Calculated properties

## tetragonal CsFrH2Pt in P4/nmm, periodic 4/4 multilayer
PET-MAD-S 1.6+D3(BJ) (machine-learned potential) results
cell volume per atom: 26.5 Å³ per atom

## tetragonal Cd2CoCu3Mg2 in P4mm, periodic 1/1 multilayer
LDA results
cell volume per atom: 14.2 Å³ per atom

## Fe3Pd4Ni in I4/mmm
PBEsol results
cell volume per atom: 13.0 Å³ per atom

## GaAlO3 in R3c
MACE-MPA-0 (machine-learned potential) results
cell volume per atom: 9.3 Å³ per atom